Task: estimate the r2SCAN+U result for BiMn2OsO8 [#65].
Answer: formation energy -1.51 eV per atom